DFT results

formula  space group  functional  remark  energy of mixing ΔE_mix (reference states: Mg2Cd3S2Te3 and Mg2Zn3S2Te3, both in space group Imm2) [meV atom⁻¹]
Cd2ZnMg2S2Te3  Cm, #8  r²SCAN+D3(BJ)-ATM  doubtful: it includes the strain energy of another functional's geometry  6.879